Simulation summary

| Compound | Space group | Method | Result |
|---|---|---|---|
| Ru2Se3S | P21 | r2SCAN+rVV10 | mass density 7.73 g/cm^3; signed distance to the hull of all other phases (positive above) 22 meV atom⁻¹; E$_{coh}$ per atom 4.67 eV per atom |
| orthorhombic CoGe$_{3}$ | Cmmm, no. 65 | r²SCAN | mass density 7.19 g/cm^3; E$_{coh}$ per atom 3.91 eV per atom; density of states at the Fermi level 0.429 per eV per atom |